Simulation summary

| Compound | System | Theory | Remark | Hf 4f7/2 binding energy (referenced to the vacuum level of the adsorbate-free surface, calibrated to one measured line) [eV] |
|---|---|---|---|---|
| amorphous HfO2 with 6.7 F per nm² | surface Hf atom (bonded to 4 O and 2 F, and to N of the adsorbate; 3.3 Å below the adsorbate-free surface's top heavy atom) beside intact adsorbed N2H4, coverage 0.84 per nm² | r2SCAN ΔSCF on r2SCAN+rVV10 geometries | its lab check passed, but had no case like this; one small patch, and a learned potential made the glass; the surface is metastable, as it has a lower form; its calibration, in a metal, may not carry over; a bond of the surface opens; less sure for a transition metal in a compound | 22.62 |